{"compound": "SiH2(NHtBu)2 adsorbed on bare GaN(10-10)", "system": "coverage 0.55 per nm², intact", "method": "r2SCAN+rVV10", "remark": "partly dissociated, with a bond stretched by over 18%", "shortest bond from adsorbate N to surface Ga [Å]": 1.95, "shortest bond from adsorbate Si to surface N [Å]": 1.77, "largest change in Si–N bond distance upon adsorption [Å]": 0.380, "largest change in C–N bond distance upon adsorption [Å]": 0.048, "largest change in Si–H bond distance upon adsorption [Å]": -0.012}
{"compound": "Ta(NtBu)(NEt2)3 adsorbed on bare In0.5Ga0.5As(110)", "system": "not dissociated, surface concentration 0.51E14 cm-2", "method": "r2SCAN+rVV10", "remark": "the alloy is an ordered stand-in", "shortest bond from adsorbate N to surface Ga [Å]": 2.10, "largest change in Ta–N bond distance upon adsorption [Å]": 0.219, "largest change in C–N bond distance upon adsorption [Å]": 0.033}